Computed values

Task: estimate the PBE0 result for Al2In2Sc3N7 (R-3m, #166) (-1% biaxial strain parallel to (0001)).
Answer: volume per atom 10.6 A^3/atom

Q: What does HSE06 give for Al3InN2Sb2 (Cm, #8)?
A: The volume per atom is 20.5 A^3/atom.

Q: What does GGA-PBEsol give for Au4RbKCs2Se4 (Imm2, #44)?
A: The volume per atom is 33.2 A^3/atom.

Q: What does r²SCAN give for ScLiC (F-43m, #216) (+1% uniaxial deformation along [111])?
A: The volume per atom is 12.6 A^3/atom.